Computed values

SmLaSb (No. 139) was studied in PBEsol with Hubbard-I f levels, where its calculated energy gap within Hubbard-I (either gapless or with a 4f level as a gap edge) equals 0.0 eV.

AlPtIrUSi (No. 129) was studied in PBEsol with Hubbard-I f levels, where its calculated energy gap within Hubbard-I (either gapless or with a 4f level as a gap edge) equals 0.0 eV.

CeLi2As2 (No. 164) was studied in PBEsol with Hubbard-I f levels, where its calculated energy gap within Hubbard-I (either gapless or with a 4f level as a gap edge) equals 0.0 eV.

Within PBEsol with Hubbard-I f levels, europium diselenide (No. 140) is found to have a calculated energy gap within Hubbard-I (either gapless or with a 4f level as a gap edge) of 1.1 eV.

Ac3EuO4Se2 (No. 156) was studied in PBEsol with Hubbard-I f levels, where its calculated energy gap within Hubbard-I (either gapless or with a 4f level as a gap edge) equals 2.1 eV.

Eu2MoO6 (I-42m) was studied in PBEsol with Hubbard-I f levels, where its calculated energy gap within Hubbard-I (either gapless or with a 4f level as a gap edge) equals 3.4 eV.

SmBiO (P4/nmm) was studied in PBEsol with Hubbard-I f levels, where its calculated energy gap within Hubbard-I (either gapless or with a 4f level as a gap edge) equals 0.0 eV.

Bi3NiSm5 (No. 193) was studied in PBEsol with Hubbard-I f levels, where its calculated energy gap within Hubbard-I (either gapless or with a 4f level as a gap edge) equals 0.0 eV.

Within PBEsol with Hubbard-I f levels, EuSbSiO6 (No. 149) is found to have a calculated energy gap within Hubbard-I (either gapless or with a 4f level as a gap edge) of 3.2 eV.

Within PBEsol with Hubbard-I f levels, Ba2EuAsO6 (Fm-3m) is found to have a calculated energy gap within Hubbard-I (either gapless or with a 4f level as a gap edge) of 2.8 eV.

Within PBEsol with Hubbard-I f levels, EuGeSbO6 (No. 149) is found to have a calculated energy gap within Hubbard-I (either gapless or with a 4f level as a gap edge) of 3.3 eV.

Sm2SbN (No. 129) was studied in PBEsol with Hubbard-I f levels, where its calculated energy gap within Hubbard-I (either gapless or with a 4f level as a gap edge) equals 0.0 eV.